Calculated properties

| Formula | Space group | Case | Method | Remark | Result | measured |
|---|---|---|---|---|---|---|
| MgZn₅Se₆ | Pmm2, No. 25 | - | r²SCAN | - | frequency of the lowest Γ-point optical mode (negative values denote imaginary frequencies) 44.02 1/cm; direction-averaged lattice contribution to the thermal conductivity at room temperature 12.77 W/m-K; average lattice thermal conductivity of the isotopically pure crystal at room temperature 13.34 W/m-K | - |
| In₄Ga₃Sb₃As₄ | R3m, No. 160 | - | PET-OMat-S (machine-learned potential) | - | average volume per atom 29.9 A^3/atom | - |
| NiIn | P6/mmm, No. 191 | on the lattice of CuIn | DFT-LDA | - | net magnetic moment μ 0.00 μB/atom | - |
| MgAl₂HfO₆ | R3, No. 146 | on the lattice of MgGa2HfO6 | HSE | - | mean distance to the closest neighbouring atom 1.940 Å; average of the 6 shortest interatomic distances from the Al site 1.989 Å | - |
| fluorite CdF₂ | - | - | r²SCAN | - | ΔEf -2.49 eV atom⁻¹ | formation enthalpy -700.4 kJ/mol (C1 (fluorite), 298.15 K) |
| NaLiCa₂AsP | Pm, No. 6 | - | HSE | - | average distance between As and its 8 nearest neighbours 2.920 Å | - |
| Ir₂PdIn₂Ga | I4mm, No. 107 | - | GGA-PBEsol | - | longitudinal wave speed cL in a polycrystal 4.269 km/s; isotropic aggregate VS 1.930 km/s; Debye temperature (elastic) 257.9 K | - |
| Ba₂MgSe₂I₂ | I4/mmm, No. 139 | - | SevenNet-0 (machine-learned potential) | - | frequency of the lowest Γ-point optical mode (negative values denote imaginary frequencies) 34.26 1/cm | - |
| CsZnSbBr6 | P312 | - | DD-r2SCANH | - | calculated band gap 4.83 eV | - |
| Ga4B3As7 | R3m | - | DFT-LDA | doubtful: the gap is so narrow that the bands may be inverted | hole conductivity effective mass (directional harmonic mean) 0.124 m_0 | - |
| sphalerite (ZnS) | - | - | r²SCAN | - | average lattice thermal conductivity of the isotopically pure crystal at room temperature 40.37 W/m-K | - |
| Hf₃S₃SeTe₂ | P31m, No. 157 | - | optB88-vdW | without LO-TO splitting | ω_max(Γ) 283 1/cm | - |